Calculated properties

| Crystal | Symmetry | Method | Remark | ΔHf [eV/atom] |
|---|---|---|---|---|
| AgAl5Ni2 | Imm2, orthorhombic | HSE06 | - | -0.21 |
| PtSbS | P213 | PET-MAD-S 1.6 (machine-learned potential) | - | -0.48 |
| ordered Hg0.75Mg0.25Se0.5Te0.5 | R3m, rhombohedral | PBEsol | - | -0.38 |
| CoF6Sr | R-3m, rhombohedral | PBEsol | doubtful | -2.55 |
| Ag2AuInLa4 | R-3m, rhombohedral | BEEF-vdW | - | -0.47 |
| ordered Mg0.5Cd0.5Hg2P2 | C2/m, monoclinic | MACE-MPA-0 (machine-learned potential) | - | 0.13 |
| CrS2Sb3Se6 | C2/m, monoclinic | mBEEF | doubtful: it includes the strain energy of another functional's geometry | -0.26 |
| Ag2BInS4 | I-4, tetragonal | HSE06 | - | -0.43 |
| Ge5Se6 | R-3m | vdW-DF2 | doubtful: it relaxed to a cell whose proportions differ from the given one's by over 8% | -0.24 |
| LaMg4Zn | Pmma, orthorhombic | PET-OMAD-S (machine-learned potential) | - | -0.09 |
| IrO3Ru | Pm-3m, cubic | MACE-MPA-0 (machine-learned potential) | - | 0.38 |
| BrC5Cl2I2N | P2_1/c, monoclinic | rVV10 | - | -0.01 |
| As4Sc5Se | Immm, orthorhombic | SevenNet-l3i5 (machine-learned potential) | - | -1.45 |
| FH4K5 | R-3m, rhombohedral | PBEsol | - | -0.72 |
| RbPbCl3 | R-3c | HSE06 | - | -1.59 |
| AgAuCu2In2 | P3m1, trigonal | PET-OMat-S (machine-learned potential) | - | 0.01 |
| BrCs2I3Sn | I4mm, tetragonal | PET-OMat-S (machine-learned potential) | - | -1.31 |
| Fe3PdNi12 | P4/mmm | r²SCAN+rVV10 | - | -0.09 |
| Ge3Mo4Ti | I4/mmm, tetragonal | optB88-vdW | doubtful: it includes the strain energy of another functional's geometry | 0.03 |
| AlFeSi2 | Cmcm, orthorhombic | RPA@r²SCAN | - | -0.20 |
| ordered LaGaZn0.5Cd0.5 | P-3m1, trigonal | r2SCAN | - | -0.57 |
| Cd2O8STe | P-4m2, tetragonal | SevenNet-l3i5 (machine-learned potential) | - | -1.00 |
| AlCu2O4Sc | R-3m, rhombohedral | r2SCAN | - | -2.40 |
| Br3InK | R3, rhombohedral | WC | - | -1.40 |
| AuSn2Sr | Cmcm, orthorhombic | r2SCAN | - | -0.61 |
| Tl3SeO4F | I4/mcm | HSE06 | - | -1.03 |
| Co3O12SrV4 | Im-3, cubic | PBEsol | doubtful | -2.02 |
| MoS8SnTi2 | P3m1, trigonal | HSE06 | doubtful: it includes the strain energy of another functional's geometry | -0.91 |
| Sc4AuAg2Cd | R-3m | HSE06 | - | -0.46 |
| Ba2OPSbZn2 | Cm, monoclinic | PBEsol | - | -1.17 |
| Sc2W | I4/mmm | PBEsol | - | 0.30 |
| AsIn3Sb2 | I4/mmm, tetragonal | PET-OMat-S (machine-learned potential) | - | 0.03 |